First-principles data

Task: estimate the r2SCAN result for an In-on-Ir substitution in IrNi<sub>5</sub>Rh<sub>2</sub> [No. 139] (site fraction 1/4) (remark: doubtful).
Answer: total magnetic moment per cell 23.73 Bohr magnetons